HSE12s gives Ge<sub>As</sub> (9-fold site) in hexagonal Rh<sub>6</sub>SrAs<sub>4</sub> in P-6m2 (1 in 12) an electronic density of states near the Fermi level (within about 0.4 eV) of 0.354 states/eV per atom. hybrid DFT (HSE06) gives Ru<sub>Ti</sub> in monoclinic TiS<sub>3</sub> in P2<sub>1</sub>/m (1 in 8) (remark: doubtful: it includes the strain energy of another functional's geometry) a substitution energy of 3.79 eV. r2SCAN+rVV10 predicts that neutral Co<sub>Si</sub> in monoclinic AlCoSi in P2<sub>1</sub>/m (36-atom cell, from the pure elements) (remark: doubtful: it includes the strain energy of another functional's geometry) has a defect formation enthalpy ΔH<sub>f</sub> of 1.35 eV. DD-r2SCANH predicts that Ge substituting for As in Ba2ScAsO6 in Fm-3m (1 in 4) (remark: doubtful: the moment doesn't fit the electron count, so bands are partly filled on this k-mesh) has a theoretical energy separation between the highest filled and lowest empty states of 0.000 eV, a net spin magnetic moment per cell of 0.500 μB and a largest local spin magnetic moment μ<sub>spin</sub> of 0.067 μB. MGGAC predicts that antifluorite Mg<sub>2</sub>Ge (110) in Fm-3m (11.2 Å film) has a theoretical VBM–CBM gap of 1.03 eV. In experiments on bulk Mg2Ge (antifluorite, Fm-3m), the band gap is 0.54 eV (298 K). HISS predicts that the (001) surface of BaTiS4 in C2/c (13.9 Å film) has an EA of 3.46 eV. hybrid DFT (HSE06) predicts that Br<sub>At</sub> (site 1 of 4) in monoclinic CdAt<sub>3</sub> in C2 (1 in 24) has a theoretical largest gap near E<sub>F</sub> of 2.329 eV and a theoretical energy separation between the highest filled and lowest empty states of 2.329 eV. r2SCAN+SOC predicts that neutral He<sub>i</sub> in tetragonal GaPt<sub>6</sub>Ti in P4/mmm (32-atom cell) has an electronic density of states near the Fermi level (within about 0.4 eV) of 0.445 states/eV per atom. hybrid DFT (HSE06) gives a slab model of the (100) surface of Ag<sub>2</sub>Au<sub>8</sub>Sc (about 14 Å thick (on the ordered crystal's own axes)) (remark: doubtful) an electronic density of states near the Fermi level (within about 0.2 eV) of 0.228 states/eV per atom. MS-PBEl predicts that a neutral C vacancy (site 4 of 6) in Ta3NbV2C6 in P3m1 (48-atom cell) has an electronic density of states near the Fermi level (within about 0.4 eV) of 0.404 states/eV per atom. DFT (PBEsol) gives rhombohedral V<sub>2</sub>TiHfN<sub>4</sub> in R3m a stiffness matrix element C33 of 497.5 GPa, a stiffness matrix element C44 of 209.9 GPa, a Poisson's ratio (Voigt–Reuss–Hill average) of 0.262, a polycrystalline longitudinal elastic wave velocity v<sub>l</sub> of 7.940 km s⁻¹, a polycrystalline transverse sound velocity of 4.511 km s⁻¹ and an elastic Debye temperature θ<sub>D</sub> of 707.3 K. DFT (LDA) predicts that a (110) film of MgZrZn2 (about 12 Å thick, with Ag for the outermost Mg) has a theoretical VBM–CBM gap of 0.00 eV.